{"formula": "an N vacancy near the interface of Si3N4 on Si(001)", "case": "0.2 Å into the amorphous Si3N4 from interface 2, at a site bonded to 3 Si, Fermi level at the VBM of Si, against N2 molecules", "xc": "HISS", "remark": "one site in one model; not checked against measurements", "formation energy (charge +3) [eV]": 1.80, "formation energy (charge +2) [eV]": 1.94, "formation energy (charge 0) [eV]": 2.99, "formation energy (charge -1) [eV]": 3.96}
{"formula": "clean RuAl(110)", "case": "surface Ru atom (bonded to H, 6 Al and 4 Ru, and to C of the adsorbate; 0.1 Å above the adsorbate-free surface's top heavy atom; one of 2 alike) beside reacted GaMe3 (split into CH3Ga (on Ru), CH3 (on Ru) and CH3 (on Al and Ru)), adsorbed at a surface density of 1.00 × 10¹⁴ per cm²", "xc": "PBEsol ΔSCF on r2SCAN+rVV10 geometries", "remark": "its lab check passed, but had no case like this; its calibration, in a metal, may not carry over; other products may be lower", "core-level Ru 3d5/2 binding energy (from the Fermi level, calibrated to one measured line) [eV]": 278.78}
{"formula": "amorphous In-Zn-O with In:Zn = 1:3", "case": "O atom (bonded to 1 In and 3 Zn; 3.80 Å from the defect) at interstitial H (charge -1; as H on metal; nearest metals Zn at 1.6 Å, Zn at 1.8 Å, In at 2.2 Å, Zn at 2.6 Å and Zn at 3.4 Å)", "xc": "r²SCAN", "remark": "not checked against measurements; a learned potential made the glass; usually not the lowest form at this charge; includes a lasting rearrangement of the glass; without the cell's charged background, about 0.2 eV higher per unit of positive charge; with the core hole its sign may differ", "initial-state O 1s binding-energy shift (relative to its element's mean in the defect-free film) [eV]": -0.39, "initial-state O 1s binding-energy shift (relative to the same atom without the defect) [eV]": -0.18}
{"formula": "amorphous In-Ga-Zn oxide (In:Ga:Zn = 2:1:3)", "case": "O atom (bonded to 3 In and 1 Ga; 3.55 Å from the defect) at an O vacancy holding two H (charge +2; as one H on metal and a hydroxyl; the missing O was bonded to 1 In and 2 Zn; nearest metals Zn at 1.9 Å, In at 2.2 Å, Zn at 2.4 Å, In at 3.1 Å and Zn at 3.6 Å)", "xc": "r²SCAN", "remark": "not checked against measurements; a learned potential made the glass; without the cell's charged background, about 0.2 eV higher per unit of positive charge; with the core hole its sign may differ", "initial-state O 1s binding-energy shift (relative to its element's mean in the defect-free film) [eV]": 0.52, "initial-state O 1s binding-energy shift (relative to the same atom without the defect) [eV]": 0.22}
{"formula": "α-cristobalite SiO₂(101) with 4.9 Q³ silanols/nm²", "case": "Hf atom (bonded to 4 O, and to O of the surface) of intact adsorbed Hf(OiPr)4, adsorbed at a surface density of 0.61 × 10¹⁴ per cm²", "xc": "r2SCAN ΔSCF on r2SCAN+rVV10 geometries", "remark": "not checked against measurements; at best metastable, as a reacted form is lower; less sure for a transition metal in a compound", "core-level Hf 4f7/2 binding-energy shift (relative to Hf bonded to 4 O in gaseous Hf(OiPr)4) [eV]": 0.10, "initial-state part of the Hf 4f7/2 shift (relative to Hf bonded to 4 O in gaseous Hf(OiPr)4) [eV]": 0.69, "final-state (screening) part of the Hf 4f7/2 shift (relative to Hf bonded to 4 O in gaseous Hf(OiPr)4) [eV]": -0.59}
{"formula": "the aqueous oxidation of the Si-Si bond of Si(SiH3)2F-SiH3 (a cluster model of silicon) by HO2⁻", "case": "3 further explicit waters, etchant at 1 mol/L, multistep oxidation", "xc": "ωB97M-V/SMD//B3LYP-D4", "remark": "this method missed its lab check; no saddle was found, so a constrained structure stands in for it", "Gibbs energy of the first transition state relative to the separated reactants (Si-O forms, 25 °C) [kJ/mol]": 19.6}
{"formula": "gaseous Ge(hmds)", "case": "name: (bis(trimethylsilyl)amido)germanium", "xc": "r2SCAN-D4//ωB97X-D3(BJ)", "remark": "not checked against measurements", "vertical ionization energy [eV]": 6.15, "adiabatic ionization energy [eV]": 5.72, "vertical electron affinity [eV]": 0.60, "adiabatic electron affinity [eV]": 0.96, "anion vertical detachment energy [eV]": 1.23}
{"formula": "gaseous N,N-dimethylpropylamine (NMe2Pr)", "case": "C atom (bonded to 2 H, N and C), isolated molecule", "xc": "r2SCAN ΔSCF on r2SCAN+rVV10 geometries", "core-level C 1s binding energy (from the vacuum level, calibrated to one measured line) [eV]": 291.04, "core-level C 1s binding-energy shift (relative to C bonded to 4 H in gaseous CH4) [eV]": 0.20, "initial-state part of the C 1s shift (relative to C bonded to 4 H in gaseous CH4) [eV]": 1.07, "final-state (screening) part of the C 1s shift (relative to C bonded to 4 H in gaseous CH4) [eV]": -0.87}
{"formula": "a Si dangling bond (backed by two Si and one O) near the interface of SiO2 on Si0.75Ge0.25(001) strained to Si", "case": "0.7 Å into the Si0.75Ge0.25 from interface 2, total charge 0, reaction: Si• + H2O → Si-OH + H", "xc": "HSE06", "remark": "one path at one site in one model; the released atom ends up bonded, not free; an end point may not be fully relaxed; more than one step, with one saddle converged; not checked against measurements", "energy of the transition state relative to the neutral dangling bond alone and H2O in the gas [eV]": 1.11}
{"formula": "the aqueous cleavage of the Ga-O bond of Ga(OH)2(H2O)-OSn(OH)3 (a cluster model of an oxide of In, Ga, Zn or Sn, such as IGZO or ITO) by acid hydrolysis with H3O⁺", "case": "3 further explicit waters, etchant at 1 mol/L, hydrolysis", "xc": "LC-ωPBE-D3(BJ)/SMD//B3LYP-D4", "remark": "this method missed its lab check; includes the metal's uptake of water; the metal may hold too few waters; forms with a further bridge, which can be much lower, were left out", "Gibbs energy of the reactant complex relative to the separated reactants (25 °C) [kJ/mol]": -56.4, "Gibbs energy of the transition state relative to the separated reactants (Ga-O breaks, 25 °C) [kJ/mol]": -8.4, "Gibbs energy of the product complex relative to the separated reactants (25 °C) [kJ/mol]": -35.9}
{"formula": "carbon", "sg": "Fd3̄m, No. 227", "case": "substitutional In atom, q = -1, n_def = 1 × 10²⁰ cm⁻³, no scattering by free carriers", "xc": "PBEsol (partly with r2SCAN force constants) + T-matrix and Boltzmann transport", "remark": "the same calculation in r2SCAN missed its lab check on dopants that give free carriers; from a small supercell, whose images affect the defect strongly", "mean phonon-defect scattering rate from the mass change alone (4 THz) [ns⁻¹]": 6.1, "mean phonon-defect scattering rate from the mass change alone (6 THz) [ns⁻¹]": 110, "mean phonon-defect scattering rate from the mass change alone (8 THz) [ns⁻¹]": 860, "mean phonon-defect scattering rate from the mass change alone (12 THz) [ns⁻¹]": 100, "mean phonon-defect scattering rate from the mass change alone (16 THz) [ns⁻¹]": 60, "mean phonon-defect scattering rate from the mass change alone (24 THz) [ns⁻¹]": 80}
{"formula": "surface reaction SiH₃I(ads) → SiH₂I(ads) + H(ads) on C49-TiSi₂(021) with Si termination (lattice parameters a < c < b)", "xc": "harmonic transition-state theory on rev-vdW-DF2", "remark": "this method missed its lab check on barriers; it probably has a faster way to split; further bonds break past the saddle", "log10 of the forward rate constant in s⁻¹ (200 °C)": 12.4, "log10 of the forward rate constant in s⁻¹ (300 °C)": 12.3, "log10 of the forward rate constant in s⁻¹ (400 °C)": 12.3, "log10 of the backward rate constant in s⁻¹ (300 °C, per site at unit coverages)": 2.9, "log10 of the reaction probability per collision from the gas (300 °C)": -0.9}
{"formula": "aqueous [Sn(OH)4(H2O)2]", "case": "octahedral, singlet", "xc": "B3LYP-D4/C-PCM with 12 explicit outer waters", "mean bond length from Sn to hydroxide [Å]": 2.057, "mean bond length from Sn to water [Å]": 2.183, "mean number of hydrogen bonds donated to the outer waters": 7.3, "mean number of hydrogen bonds accepted from the outer waters": 7.7}
{"formula": "zinc-blende InP", "sg": "F-43m", "case": "vacancy on In's site, charge -3, no free-carrier scattering", "xc": "PBEsol (partly with r2SCAN force constants) + T-matrix and Boltzmann transport", "remark": "the same calculation in r2SCAN missed its lab check on dopants that give free carriers; the defect's scattering is probably a little low; the change in the bonds probably reaches beyond the atoms calculated; from a small supercell, whose images affect the defect strongly; a lower structure may have been missed; this charge state may not be the stable one", "threshold defect concentration (lowering the lattice thermal conductivity at 300 K by 10%) [cm⁻³]": 8.6e+17, "threshold defect concentration (lowering the lattice thermal conductivity at 300 K by 50%) [cm⁻³]": 1.5e+19}
{"formula": "bare Cu(111)", "case": "reaction HfCp(NMe2)3 → Hf(C5H5)(NMe2)2* + NMe2* (HfCp(NMe2)3 = (cyclopentadienyl)tris(dimethylamido)hafnium) at a full inhibitor layer of methanethiol (bound by MeSH → CH3S* + ½ H2; 6.1 per nm²), less one molecule per cell,, 1.48 nm² cell", "xc": "rev-vdW-DF2//r2SCAN+rVV10", "remark": "not checked against measurements; the inhibitors move aside, over an unknown barrier", "reaction energy (from the separated reactants to the adsorbed products) [eV]": 0.43}
{"formula": "Sc-doped layered hexagonal AlN (41.7% of cation sites, layers held flat)", "case": "epitaxial constraint: wurtzite-phase (0001), biaxial strain +3%, single quasirandom configuration, Al₂₈Sc₂₀N₄₈", "xc": "r2SCAN+rVV10", "volume per cation site [Å³]": 21.96, "c/a ratio": 1.282, "mean in-plane stress (positive if tensile) [GPa]": -7.1}
{"formula": "TaCp(NH)(CO) adsorbed on N-terminated ε-TaN(10-11)", "xc": "rev-vdW-DF2", "net Bader charge on the adsorbate [e]": -0.98, "work function change on adsorption (one adsorbate per 1.12 nm²) [eV]": -0.45, "highest harmonic wavenumber of the adsorbate [cm-1]": 3390}
{"formula": "gas-phase dissociative electron attachment e⁻ + Zn(OH)(acac) → Zn(OH) + acac⁻", "case": "acac: acetylacetonato", "xc": "r2SCAN-D4//ωB97X-D3(BJ)", "remark": "not checked against measurements", "thermochemical threshold energy at 0 K [eV]": 1.30}
{"formula": "gaseous RuF6", "case": "name: ruthenium hexafluoride", "xc": "r2SCAN-D4//ωB97X-D3(BJ)", "remark": "not checked against measurements", "vertical electron affinity [eV]": 5.66, "adiabatic electron affinity [eV]": 6.12, "anion vertical detachment energy [eV]": 6.14}
{"formula": "CoSi2", "sg": "Fm-3m", "case": "(331) surface, outer planes as cut: Si/Co/Si/Si at depths of 0.0/0.3/0.6/1.2 Å", "xc": "rev-vdW-DF2", "remark": "not checked against measurements", "work function [eV]": 5.06, "expt.": "CoSi2 (Fm-3m): work function 4.4 eV (approximate mid-value of reported values)"}
{"formula": "non-crystalline Ga₂O₃", "case": "Ga atom (neighbours O at 1.88, 1.92 and 1.93 Å; nearest metal Ga at 3.06 Å; 1.87 Å from the defect) with the most spin in its sphere at an O vacancy (charge +1; the missing O was bonded to 3 Ga; nearest metals Ga at 1.9 Å, Ga at 2.4 Å, Ga at 3.0 Å, Ga at 3.2 Å and Ga at 3.7 Å)", "xc": "r²SCAN", "remark": "not checked against measurements; a learned potential made the glass; this method's Ga and In couplings were 30 to 70% too small in two measured radicals; the isotropic part lacks core polarization; this form is never the stable one in HSE06", "isotropic ⁶⁹Ga hyperfine coupling [MHz]": 3911, "principal ⁶⁹Ga hyperfine value (smallest in size) [MHz]": 3832, "principal ⁶⁹Ga hyperfine value (middle in size) [MHz]": 3834, "principal ⁶⁹Ga hyperfine value (largest in size) [MHz]": 4068}
{"formula": "MgO", "sg": "Fm-3m", "case": "Sn on Mg's site, charge +2, no free-carrier scattering", "xc": "r2SCAN + T-matrix and Boltzmann transport", "remark": "this method missed its lab check on dopants that give free carriers; the defect's scattering is probably a little low", "threshold defect concentration (lowering the lattice thermal conductivity at 300 K by 10%) [cm⁻³]": 2.2e+19, "threshold defect concentration (lowering the lattice thermal conductivity at 300 K by 50%) [cm⁻³]": 3.3e+20}
{"formula": "amorphous phase of In-Ga-Zn-O with 3:1:1 cation stoichiometry", "case": "H atom (of a hydroxyl; nearest O at 0.972 and 2.21 Å; its O has Ga at 1.94 Å (which has 4 O), Zn at 2.06 Å (4 O)) at interstitial H (charge +1; as a hydroxyl; nearest metals Ga at 2.4 Å, Zn at 2.7 Å, Zn at 2.8 Å, Zn at 2.9 Å and Ga at 3.0 Å)", "xc": "r²SCAN", "remark": "such values missed their lab check, which had only other elements; a learned potential made the glass", "quadrupole coupling C_Q of ²H [MHz]": 0.281, "field-gradient asymmetry η": 0.04}
{"formula": "dangling bond on an N atom bonded to two Si atoms close to the interface of nitrided SiO₂ with Si(001)", "case": "1.9 Å into the amorphous SiO2 from interface 2, total charge 0, reaction: N• + H2 → N-H + H", "xc": "LC-ωPBE", "remark": "one path at one site in one model; the released atom ends up bonded, not free; not checked against measurements", "energy of the transition state relative to the neutral dangling bond alone and H2 in the gas [eV]": 0.67, "reaction energy from separated reactants to separated products [eV]": -0.72}
{"formula": "reduced-density amorphous InGaZnO₄ (ρ = 5.24 g cm⁻³)", "case": "O atom (bonded to 1 In and 2 Ga; 2.78 Å from the defect) at interstitial H (charge +1; as a hydroxyl; nearest metals Ga at 2.3 Å, Zn at 2.5 Å, In at 2.6 Å, Ga at 2.8 Å and Zn at 3.4 Å)", "xc": "r²SCAN", "remark": "not checked against measurements; a learned potential made the glass; includes a lasting rearrangement of the glass; without the cell's charged background, about 0.2 eV higher per unit of positive charge; with the core hole its sign may differ", "initial-state O 1s binding-energy shift (relative to its element's mean in the defect-free film) [eV]": 0.46, "initial-state O 1s binding-energy shift (relative to the same atom without the defect) [eV]": 0.38}
{"formula": "4H-SiC(0001), with one H on each top Si atom, after adsorbing 2.0 O per nm²", "case": "reaction O(g) → O(surface), surface unit cell of 0.98 nm²", "xc": "HSE06//r2SCAN+rVV10", "remark": "r2SCAN+rVV10 missed its lab check on metals; a rebuilt layer, which a real surface needn't reach; on the hexagonally stacked one of this polytype's two terraces", "mean reaction energy (from zero up to this coverage) [eV]": -6.11}
{"formula": "Ba-substituted perovskite SrTiO₃ (1 Ba on Sr sites per 4 formula units)", "case": "(110) film clamped to the lattice of SrRuO3, space group Pm, pseudocubic axes a ≤ b", "xc": "r2SCAN+rVV10", "remark": "this method missed its lab check; functionals give different space groups; for one orientation of the dopants; the cell is polar, so this may be a frozen ferroelectric's response; r2SCAN+rVV10 missed a lab check of how strain shifts anatase's soft mode; omits the quantum motion that keeps real SrTiO3 non-polar", "soft-mode frequency along a [cm-1]": 107, "soft-mode frequency along b [cm-1]": 107, "soft-mode frequency along c [cm-1]": 63, "soft-mode share of the ionic permittivity along a": 0.29, "soft-mode share of the ionic permittivity along b": 0.29, "soft-mode share of the ionic permittivity along c": 0.97}
{"formula": "the aqueous oxidation of the Si-H bond of Si(NH2)3-H (a cluster model of hydrogen-rich nitride or polysilazane) by HO2⁻", "case": "3 further explicit waters, etchant at 1 mol/L, multistep oxidation", "xc": "ωB97M-V/SMD//B3LYP-D4", "remark": "this method missed its lab check; probably too high, as this functional overestimates saddles with a long O-O bond", "gas-phase electronic part of the Gibbs energy barrier at 25 °C [kJ/mol]": -37.7, "continuum solvation part of the Gibbs energy barrier at 25 °C [kJ/mol]": 42.5, "zero-point part of the Gibbs energy barrier at 25 °C [kJ/mol]": 10.3, "thermal enthalpy part of the Gibbs energy barrier at 25 °C [kJ/mol]": -4.0, "entropic (-TΔS) part of the Gibbs energy barrier at 25 °C [kJ/mol]": 58.0}
{"formula": "aqueous reaction H3PO4 + Sc(OH)2(NHSc(OH)2(H2O))(H2O) → Sc(OH)2(OP(O)(OH)2)(H2O) + Sc(OH)2(NH2)(H2O)", "case": "non-ionized species at 1 mol·L⁻¹ in pure water, solvent not modeled explicitly", "xc": "PBE0-D3(BJ)/SMD//B3LYP-D4", "remark": "checked against only a few measurements", "Gibbs energy of reaction at 25 °C [kJ/mol]": -103.3}
{"formula": "anatase TiO₂(001) hydroxylated to 4.7 terminal OH groups/nm²", "case": "Si atom (in C5H16NSi, which has no bond to the surface; bonded to 3 C and N) of reacted SiMe3(NMe2) (turned into C5H16NSi (with H from the slab, with no bond to the surface)), adsorbed at a surface density of 0.78 × 10¹⁴ per cm²", "xc": "r2SCAN ΔSCF on r2SCAN+rVV10 geometries", "remark": "not checked against measurements; the real surface's full reconstruction is left out; other products may be lower", "core-level Si 2p3/2 binding-energy shift (relative to Si bonded to N and 3 C in gaseous SiMe3(NMe2)) [eV]": 1.50, "initial-state part of the Si 2p3/2 shift (relative to Si bonded to N and 3 C in gaseous SiMe3(NMe2)) [eV]": 2.38, "final-state (screening) part of the Si 2p3/2 shift (relative to Si bonded to N and 3 C in gaseous SiMe3(NMe2)) [eV]": -0.88}
{"formula": "LuIr₃B₂", "sg": "P6/mmm, No. 191", "xc": "r2SCAN + SOC", "remark": "not checked against measurements; the lattice has imaginary phonons at 295 K in one or more functionals", "ballistic conductance per area (across the (0001) plane) [×10¹⁵ S/m²]": 0.629, "ballistic conductance per area (across the (10-10) plane) [×10¹⁵ S/m²]": 0.319, "ballistic conductance per area (across the (11-20) plane) [×10¹⁵ S/m²]": 0.319, "ballistic conductance per area (across the (10-11) plane) [×10¹⁵ S/m²]": 0.571, "ballistic conductance per area (mean over all planes) [×10¹⁵ S/m²]": 0.452}
{"formula": "Pca2_1 ZrO₂ (111) slab in vacuum (5 cation layers)", "case": "c-axis polarization, per 46 Å² cell: 1 extra F⁻ on the positive side, 1 extra H⁺ on the negative side", "xc": "r2SCAN+rVV10", "remark": "not checked against measurements", "surface stress along the cell's 7.17 Å edge (positive if tensile) [N/m]": 4.15, "surface stress perpendicular to the cell's 7.17 Å edge (positive if tensile) [N/m]": 2.85, "magnitude of the shear surface stress along the cell's 7.17 Å edge [N/m]": 0.07}